Calculated properties

1. hexagonal Ba₅Al₅Sn (#187), r2SCAN structure: r2SCAN + SOC + Boltzmann transport with a constant mean free path (remark: not checked against measurements) transverse orbital magnetoresistance Δρ/ρ at Bλ = 100 T nm (averaged over three axes) 1.1 %, transverse orbital magnetoresistance Δρ/ρ at Bλ = 1000 T nm (averaged over three axes) 32 %, longitudinal Lorentz-force magnetoresistance Δρ/ρ_0 (three-axis mean, B × mean free path = 100 T nm) 0.25 %, longitudinal Lorentz-force magnetoresistance Δρ/ρ_0 (three-axis mean, B × mean free path = 1000 T nm) 4.2 %
2. 2×1-reconstructed Si₀.₅Ge₀.₅(100) surface, one Cl per dimer atom, etch step (*Ge)2GeCl2 → the surface without it + GeCl2(g) (GeCl2 leaving; once the site has reacted with 1 Cl2), at a site where one Ge atom starts bonded to Cl at 2.14, Cl at 2.25, Ge at 2.43, Ge at 2.53 Å, 1.22 nm² cell: transition-state theory on HSE06-D3(BJ)//r2SCAN+rVV10 (remark: r2SCAN+rVV10 missed its lab check on barriers; a lower path may exist; includes the strain of a crowded layer; one random arrangement of the alloy) log10 of the rate constant of crossing the barrier in s⁻¹ from the start of the path, 25 °C -1.9, log10 of the rate constant of crossing the barrier in s⁻¹ from the start of the path, 250 °C 4.9, log10 of the rate constant of crossing the barrier in s⁻¹ from the start of the path, 600 °C 8.4